Computed values

formula & space group & method & result \\
\hline
Cs$_2$K$_2$ZnP$_2$ & R$\bar{3}$m & r²SCAN+rVV10 & theoretical band gap 1.3 eV \\
CaSn$_2$Bi & P4/mmm & DFT (PBE) & formation energy -0.4 eV per atom \\